When MgCdZnO3 (P61) is calculated with r²SCAN, the ρ is 5.28 g/cm³, the decomposition energy ΔEd (compound minus competing phases) is 72 meV per atom and the cohesive energy (E_coh) is 4.01 eV per atom. We ran r2SCAN+U+rVV10 on CrVF7 (Cm) and found that its ρ is 3.65 g/cm³, its decomposition energy ΔEd (compound minus competing phases) is 322 meV per atom and its density of states at the Fermi energy is 0.17 per eV per atom. When Ta3Te5 (C2/m) is calculated with r2SCAN+rVV10, the ρ is 9.22 g/cm³, the decomposition energy ΔEd (compound minus competing phases) is 9 meV per atom, the cohesive energy (E_coh) is 5.10 eV per atom and the density of states at the Fermi energy is 0.32 per eV per atom. We ran r2SCAN+rVV10 on BiAlSe2F4 (C2/m) and found that its ρ is 5.60 g/cm³, its decomposition energy ΔEd (compound minus competing phases) is 96 meV per atom, its cohesive energy (E_coh) is 4.30 eV per atom and its density of states at the Fermi energy is 0.05 per eV per atom.